Simulation summary

According to GGA-PBEsol, ScAcSO₆ [#149] has a V/N of 12.8 Å³ per atom. At the r²SCAN level, HfTi₅N₆ [#164] shows a V/N of 9.9 Å³ per atom. At the HSE level, InSc₂S [#12] shows a V/N of 20.8 Å³ per atom. At the PET-OMat-S (machine-learned potential) level, SnSrBaGe [#38] shows a G_H of 17.13 GPa, a Young's modulus E in the Hill approximation of 43.26 GPa, a Voigt-Reuss-Hill Poisson ratio ν_VRH of 0.263, a polycrystalline P-wave velocity of 3.292 km s⁻¹, an isotropic aggregate V_S of 1.867 km s⁻¹ and an elastic Debye temperature θ_D of 188.7 K. According to GGA-PBEsol, Cu₃Si [#221] has an electron-phonon coupling parameter of 0.270 and an electronic mean free path at T = 300 K of 15.27 nm. According to HSE, Cd₅SSe₃Te [#160] (at 8 GPa) has a theoretical band gap of 1.02 eV. According to GGA-PBEsol, In₄N₃As [#156] has a lowest Γ-point phonon frequency excluding acoustic modes (imaginary reported as negative) of 33.12 cm^-1. According to EAM (force field), Ag₂Cu₃Pt [#164] (remark: without LO-TO splitting) has a highest phonon wavenumber at q = 0 (without LO–TO splitting) of 221 cm^-1. According to GGA-PBEsol, La₄Ba₃S₉ [#146] (remark: without LO-TO splitting) has a highest phonon wavenumber at q = 0 (without LO–TO splitting) of 334 cm^-1. According to GGA-PBEsol, Mg3Zn3S5Se [P3m1] has an elastic stiffness c13 of 41.98 GPa, an elastic stiffness c33 of 111.1 GPa, an elastic stiffness c44 of 18.03 GPa, a Voigt-Reuss-Hill Poisson ratio ν_VRH of 0.342, a polycrystalline P-wave velocity of 5.365 km s⁻¹ and an isotropic aggregate V_S of 2.630 km s⁻¹. According to HSE, CdMn2TiO6 [R3] (on the lattice of CdMn2SnO6) has a lowest Γ-point phonon frequency excluding acoustic modes (imaginary reported as negative) of 113.1 cm^-1. According to r2SCAN+rVV10, TiZrVSe6 [R3] has a magnetic moment of 0.13 μ_B/atom. At the HSE level, V5Pt [Cmmm] shows a lowest Γ-point phonon frequency excluding acoustic modes (imaginary reported as negative) of 153.3 cm^-1. At the LDA level, Lu₂Si₂O₇ [#12] shows a heat of formation of -3.59 eV per atom. At the SevenNet-l3i5 (machine-learned potential) level, B3AlN3As [Amm2] (at 1.5 GPa) shows a V/N of 9.2 Å³ per atom. At the r²SCAN level, AgCd2GaS4 [I-42m] shows an a of 5.828 angstrom, a c-axis lattice parameter of 11.04 angstrom, a crystal density of 4.701 g/cm3 and a mean nearest-neighbour (NN) spacing of 2.385 angstrom. In the lab, AgCd2GaS4 (orthorhombic) shows a density of 4.726 g/cm³ (X-ray density from lattice parameters). According to r²SCAN, RbICl₂ [#194] has an electron band mass of 1.07 m_e. At the PET-OMAD-S+D3(BJ) (machine-learned potential) level, SrSbAsO₆ [#149] shows an elastic stiffness c44 of 42.26 GPa, a Voigt-Reuss-Hill Poisson ratio ν_VRH of 0.299, a polycrystalline P-wave velocity of 5.744 km s⁻¹, an isotropic aggregate V_S of 3.073 km s⁻¹ and an elastic Debye temperature θ_D of 430.9 K. According to HSE, BaMg2PtAu [I4mm] has a theoretical band gap of 0.00 eV. At the MS-PBEl level, AlReB₄ [#191] shows an electronic density of states near the Fermi level (within about 0.2 eV) of 0.332 states/eV per atom. According to r2SCAN+rVV10, Pb3Zn2Se5 [R3m] (+2% biaxial strain in the (0001) plane) has a V/N of 27.6 Å³ per atom. At the PET-OMat-S (machine-learned potential) level, CuPt₅ [#189] shows an elastic stiffness c44 of 30.46 GPa, a Voigt-Reuss-Hill Poisson ratio ν_VRH of 0.403, a polycrystalline P-wave velocity of 3.843 km s⁻¹, an isotropic aggregate V_S of 1.552 km s⁻¹ and an elastic Debye temperature θ_D of 211.4 K. At the GGA-PBEsol level, Al₄In₂P₃As₃ [#156] (+2% biaxial strain in the (0001) plane) shows a V/N of 23.9 Å³ per atom. According to PET-OMat-S (machine-learned potential), Ir₂RuVO₈ [#71] has a bulk elastic modulus of 231 GPa. According to HSE, AlBP₂ [#115] (-1.5% uniaxial strain along [110]) has a theoretical direct band gap of 1.505 eV. At the GGA-PBEsol level, AlZnSc₂ [#123] (+3% biaxial strain in the (110) plane) shows an electronic density of states near the Fermi level (within about 0.2 eV) of 0.674 states/eV per atom, a ⟨v_F⟩ of 3.381 10⁵ m/s, a strain energy E_s of 18.44 meV atom⁻¹ and a mean in-plane normal stress in the tension-positive convention of 5.010 GPa. According to r2SCAN+SOC, CrBaF₆ [#166] (-1% biaxial strain in the (0001) plane) has a magnetic moment of 0.25 μ_B/atom. At the r2SCAN+SOC level, SnNbHf [#107] shows an electronic density of states near the Fermi level (within about 0.2 eV) of 0.941 states/eV per atom and a ⟨v_F⟩ of 2.470 10⁵ m/s. According to GGA-PBEsol, PbPd₂Mn [#225] has a V/N of 16.6 Å³ per atom. According to GGA-PBEsol, VNbLa₂O₈ [#119] has a static relative permittivity of 12.4. According to HSE, RbTlSe [#216] (on the lattice of CsRbSe) has a mean nearest-neighbour (NN) spacing of 3.584 angstrom and an avg. NN distance at the Tl site (4 neighbors) of 3.584 angstrom. According to GGA-PBEsol, InCuNO [#26] (remark: without LO-TO splitting) has a highest phonon wavenumber at q = 0 (without LO–TO splitting) of 532 cm^-1.